DFT results

tetragonal VCrFe5 [#107] by DFT (PBEsol) -> net magnetic moment 1.4 μB per atom
orthorhombic Pd4Au3 [#71] by DFT (PBEsol) -> formation energy -0.1 eV per atom
tetragonal NbPt2(110) [#139], 11.9 Å thick film by hybrid DFT (HSE06) (remark: doubtful: it includes the strain energy of another functional's geometry) -> surface energy 1.9 J/m²
rhombohedral La3ZnN(11-20) [#167], 3.5 Å thick film by DFT (r2SCAN) -> density of states within about 0.2 eV of the Fermi level 0.807 states/eV per atom
orthorhombic Au5Ag2Al(100) [#55], 8.4 Å thick film by hybrid DFT (HSE06) (remark: doubtful: it includes the strain energy of another functional's geometry) -> surface energy 0.9 J/m²
triclinic Pb7S2Te5 [#2], Ge substituting for Pb (GePb) (next to 3 S and 3 Te), substituted fraction x = 1/14 by PET-MAD-S 1.6 (machine-learned potential) -> substitution energy 1.2 eV
tetragonal Hf5Sb4 [#87] by DFT (PBEsol) -> density of states within about 0.4 eV of the Fermi level 0.879 states/eV per atom
monoclinic Ir2Co(100) [#12], 18.6 Å thick film by DFT (r2SCAN) -> work function 5.0 eV
cubic MgNi4Zn [#216], Ga substituting for Zn (GaZn), substituted fraction x = 1/4 by DFT-LDA (remark: doubtful: it includes the strain energy of another functional's geometry) -> substitution energy -0.2 eV
tetragonal Co2NiAl(100) [#119], 3.6 Å thick film by PBEsol+SOC -> surface energy 2.5 J/m²
Li2RaGeSe4 [I-42m], (100) surface, 7.0 Å film by hybrid DFT (HSE06) -> electron affinity 3.3 eV
tetragonal ZrIn3(100) [#139], 10.6 Å thick film by r2SCAN+SOC -> density of states within about 0.2 eV of the Fermi level 0.676 states/eV per atom
tetragonal NaLiTe(100) [#129], 9.0 Å thick film by sX-LDA -> calculated band gap 2.3 eV
tetragonal Ni5AuIn2 [#139] by PET-OMat-S (machine-learned potential) -> volume 14 Å³ per atom
HfZrBiSb [P-3m1], (11-20) surface, 8.2 Å film by HSE12s -> work function 4.4 eV
tetragonal Zr2PdAl [#123], Ta substituting for Zr (TaZr), substituted fraction x = 1/16 by hybrid DFT (HSE06) -> density of states within about 0.4 eV of the Fermi level 0.573 states/eV per atom
monoclinic Ga3Al2N4P [#8], Pb substituting for Ga (PbGa) (next to 4 N), substituted fraction x = 1/9 by PET-OMat-S (machine-learned potential) -> substitution energy 3.6 eV
Ba3Pd2Zn4 [C2/m], (001) surface, 8.8 Å film by DFT (PBEsol) -> surface energy 0.5 J/m²
orthorhombic Ir4Ag3 [#69] by DFT-LDA -> density of states within about 0.4 eV of the Fermi level 0.768 states/eV per atom
tetragonal SrCa2Ga2(100) [#139], 12.1 Å thick film by DFT (PBEsol) -> surface energy 0.6 J/m²
triclinic Tl2SiSe3 [#2] by RS-DDH -> calculated widest gap near the Fermi level 2.393 eV, calculated gap between filled and empty levels 2.393 eV [measured: Tl2SiSe3 (phase not stated): band gap = 2.1 eV]
tetragonal Ti2Rh [#139], Pd substituting for Rh (PdRh), substituted fraction x = 1/9 by DFT (PBEsol) (remark: doubtful) -> substitution energy 0.6 eV
tetragonal CaPt2AlGe [#129] by DFT (r2SCAN) -> volume 19 Å³ per atom
tetragonal SrRuO3 [#140], Hf substituting for Ru (HfRu), substituted fraction x = 1/8 by vdW-DF-cx -> density of states within about 0.4 eV of the Fermi level 0.525 states/eV per atom, spin polarisation near the Fermi level -12.08 %, net spin moment of the cell 11.2 μB, largest spin moment on one atom 1.223 μB
orthorhombic Mg2WO5 [#63] by hybrid DFT (HSE06) -> lattice constant a 3.787 Å, lattice constant b 10.10 Å, lattice constant c 10.02 Å
monoclinic Sc6PAs5 [#12] by DFT (r2SCAN) -> volume 20 Å³ per atom
orthorhombic LiMgInO3(010) [#44], 4.3 Å thick film by HSEsol -> electron affinity 2.8 eV
cubic TiFeIrGa [#216] by HSE12s -> calculated smallest direct gap 1.970 eV
tetragonal BaBiS2F(100) [#129], 6.3 Å thick film by DFT-LDA -> electron affinity 4.3 eV
rhombohedral Zr5P2S4 [#166], Se substituting for P (SeP), substituted fraction x = 1/6 by DFT (r2SCAN) (remark: doubtful: it includes the strain energy of another functional's geometry) -> substitution energy 0.4 eV
Ni4Al2Si5Ge [P1] by DFT-LDA (remark: doubtful: it includes the strain energy of another functional's geometry) -> formation energy -0.5 eV per atom
HfZr3O [R-3m], S substituting for O, 1 in 7 by hybrid DFT (HSE06) (remark: doubtful: it includes the strain energy of another functional's geometry) -> substitution energy 2.2 eV